Simulation summary

We ran r²SCAN+U+rVV10 on V₃MoO₆ (R3, No. 146) and found that its magnetic moment per atom is 0.00 Bohr magnetons per atom. When Ca2YBiO6 (R3) is calculated with DFT (r2SCAN), the magnetic moment per atom is 0.00 Bohr magnetons per atom. We ran r²SCAN+rVV10 on MgSb2Se4 (Cmc21) and found that its magnetic moment per atom is 0.00 Bohr magnetons per atom. When V₂S₃ (P2₁/m, No. 11) is calculated with DFT (r2SCAN), the magnetic moment per atom is 0.00 Bohr magnetons per atom. When SrAg₃F₆ (Cmmm, No. 65) is calculated with hybrid DFT (HSE06) (remark: the magnetic order is undecided), the magnetic moment per atom is 0.00 Bohr magnetons per atom. When Rb3BAs2 (C2/c) is calculated with hybrid DFT (HSE06), the magnetic moment per atom is 0.00 Bohr magnetons per atom. When BaAl2O4 (P6322) is calculated with r²SCAN+rVV10, the magnetic moment per atom is 0.00 Bohr magnetons per atom. We ran r²SCANh on Ca₂NbO₄ (Pbca, No. 61) and found that its magnetic moment per atom is 0.00 Bohr magnetons per atom. When MnPO₄·H₂O (C2/c, No. 15) is calculated with r²SCAN+U, the magnetic moment per atom is 0.00 Bohr magnetons per atom. When Zn₂SiSe₄ (I-42m, No. 121) is calculated with DFT (r2SCAN), the magnetic moment per atom is 0.00 Bohr magnetons per atom. We ran r²SCAN+U on CaCuO₂ (Cmmm, No. 65) and found that its magnetic moment per atom is 0.00 Bohr magnetons per atom. When orthorhombic YMnO3 (Pnma) is calculated with DFT (r2SCAN), the magnetic moment per atom is 0.00 Bohr magnetons per atom. Experimentally, YMnO3 (hexagonal, P63cm) has a saturation moment per atom of 0.04 μB (in a saturating field, average per Mn over oxygen-deficient strained film on Al2O3 with coexisting ferromagnetic and antiferromagnetic regions, SQUID magnetometry). When YTa₃N₆ (Ia-3, No. 206) is calculated with DFT (r2SCAN), the magnetic moment per atom is 0.00 Bohr magnetons per atom. When PbMgGa₂N₄ (I-42m, No. 121) is calculated with DFT (r2SCAN), the magnetic moment per atom is 0.00 Bohr magnetons per atom. When half-Heusler MgCuBi (F-43m) is calculated with DFT (r2SCAN), the magnetic moment per atom is 0.00 Bohr magnetons per atom. We ran DFT (r2SCAN) on ordered Na₀.₅Li₀.₅BNH₅ (P-1, No. 2) and found that its magnetic moment per atom is 0.00 Bohr magnetons per atom. We ran DFT (r2SCAN) on La₂Co₂O₃S₂ (I4/mmm, No. 139) and found that its magnetic moment per atom is 0.00 Bohr magnetons per atom. We ran DFT (r2SCAN) on Li₂Cr₂O₇ (C2/c, No. 15) and found that its magnetic moment per atom is 0.00 Bohr magnetons per atom. When Bi₃Se₄ (R-3m, No. 166) is calculated with rev-vdW-DF2, the magnetic moment per atom is 0.00 Bohr magnetons per atom. We ran DFT (r2SCAN) on Mg₂ZnP₂ (Ibca, No. 73) and found that its magnetic moment per atom is 0.00 Bohr magnetons per atom. When Y₂CuGe₄ (Amm2, No. 38) is calculated with DFT (r2SCAN), the magnetic moment per atom is 0.00 Bohr magnetons per atom. When YFe₅B₂ (Immm, No. 71) is calculated with DFT (r2SCAN), the magnetic moment per atom is 1.33 Bohr magnetons per atom. We ran r²SCAN+U on CoMnV₄O₁₂ (C2/m, No. 12) (remark: the magnetic order is undecided) and found that its magnetic moment per atom is 0.11 Bohr magnetons per atom. When rock-salt LaTe (Fm-3m) is calculated with DFT (r2SCAN), the magnetic moment per atom is 0.00 Bohr magnetons per atom. When Ti₅SnSb₂ (I4/mcm, No. 140) is calculated with DFT (r2SCAN) (remark: the magnetic order is undecided), the magnetic moment per atom is 0.07 Bohr magnetons per atom. We ran r²SCAN+rVV10 on Ag2HgSnTe3S (Cm) and found that its magnetic moment per atom is 0.00 Bohr magnetons per atom. When ordered Cd₀.₈Zn₀.₂Se (Cmc2₁, No. 36) is calculated with HSE06+D3, the magnetic moment per atom is 0.00 Bohr magnetons per atom. When Y₃Ni₃Ga₈ (Cm, No. 8) is calculated with DFT (PBEsol), the magnetic moment per atom is 0.00 Bohr magnetons per atom. We ran DFT (r2SCAN) on Sr₂GdCu₃O₇ (Pmmm, No. 47) and found that its magnetic moment per atom is 0.00 Bohr magnetons per atom. We ran DFT (r2SCAN) on Ti₄MnBi₂ (I4/mcm, No. 140) and found that its magnetic moment per atom is 0.14 Bohr magnetons per atom. When Rb2CN2 (C2/m) is calculated with DFT (r2SCAN), the magnetic moment per atom is 0.00 Bohr magnetons per atom. We ran DFT (r2SCAN) on Sc3IrO (Cmcm) and found that its magnetic moment per atom is 0.00 Bohr magnetons per atom.